DFT results

Compound  Case  Functional  Remark  Result
adsorbate-free Cu (111) facet  Cl atom (in Cl2OP; bonded to P, and to Cu of the surface) of reacted POCl3 (split into Cl2OP (on Cu) and Cl (on Cu)), coverage 1.14 × 10¹⁴ cm⁻²  PBEsol ΔSCF on r2SCAN+rVV10 geometries  its lab check passed, but had no case like this; other products may be lower  chlorine 2p3/2 electron binding energy below the Fermi level after calibration against a single experimental peak 198.74 eV
substitutional Pd at the Ru site 1.3 Å below the Al-terminated RuAl(100) surface  -  rev-vdW-DF2  this method missed its lab check on pure metals  substitution energy of Pd for Ru relative to bulk Pd and bulk Ru -0.58 eV; E_seg (vs. equivalent site 4.3 Å deep, negative when this site is preferred) 0.41 eV
gaseous Hthd  name: 2,2,6,6-tetramethyl-3,5-heptanedione (enol)  ωB97X-D3(BJ)  -  Hirshfeld charge q(CH3) per group 0.02 e; Hirshfeld charge of the least positive C atom among those carrying no H -0.01 e; max. Hirshfeld charge per C atom bearing no H 0.14 e; stockholder (Hirshfeld) charge on the OH group -0.03 e; stockholder (Hirshfeld) charge on the CH group -0.09 e; Hirshfeld charge on the O atom not bonded to H -0.24 e
monoanion [MoF5(H2O)]⁻ in water solution  triplet state, octahedral geometry  B3LYP-D4/C-PCM with no outer waters  -  r(O–H) for the most positive H 0.973 Å; zero-point energy 89.7 kJ mol⁻¹; coordination number of Mo 6